Computed values

Task: estimate the RPBE result for an O–Ti defect pair (OS–TiMo) in molybdenite (molybdenum disulfide) (P63/mmc) (2H phase, experimental lattice parameters, -1 charge state, Cs symmetry).
Answer: length of the defect's O-Ti bond 2.022 Å